Formula	System	Method	Remark	Core-level Zn 2p3/2 binding-energy shift (relative to the substrate's own line) [eV]	Initial-state part of the Zn 2p3/2 shift (relative to the substrate's own line) [eV]
hydroxylated wurtzite ZnO(0001), with 5.6 bridging OH per nm²	surface Zn atom (bonded to 4 O; 1.3 Å below the adsorbate-free surface's top heavy atom; Zn-O 1.96 to 2.02 Å; one of 2 alike) beside the adsorbed product of the step O-H* + O-GaMe2* → (O)2GaMe* + CH4 (earlier: GaMe3 binds at O-H and loses Me as CH4), coverage 0.92 per nm²	r²SCAN ΔSCF on r²SCAN+rVV10 geometries	its lab check passed, but had no case like this; the slab has an unscreened polarization field; the slab's own field lowers the top's lines by roughly 0.2 eV against the substrate's; the product may have lower forms	-0.13	-0.29